Formula	System	Theory	Remark	Normalized line resistance vs. a Cu line with a 2 nm liner, 10 nm wide trench	Normalized line resistance vs. a Cu line with a 2 nm liner, 20 nm wide trench	Normalized line resistance vs. a Cu line with a 2 nm liner, 50 nm wide trench
polycrystalline C54 TiSi2 interconnect line with no liner	2:1 depth:width trench, 295 K, diffuse surface scattering, grain length = wire width	r2SCAN + a Boltzmann-Landauer line model	not checked against measurements; some of the line model's inputs missed their lab checks; the comparison may favor copper	1.88	3.47	4.98